Simulation summary

Crystal; System; Functional; Remark; Stable charge with the Fermi level at the VBM of amorphous In3GaZn2O8 [e]; Stable charge with the Fermi level at the CBM of amorphous In3GaZn2O8 [e]
N on O's site near the interface of amorphous HfO2 on amorphous In3GaZn2O8; 0.5 Å into the amorphous In3GaZn2O8 from interface 1, at a site bonded to 1 Ga + 1 Hf + 1 Zn; hybrid DFT (HSE06); "one site in one model; shallow levels aren't counted; includes a wider rearrangement of the stack; a more oxidized form may be more stable"; 5; -1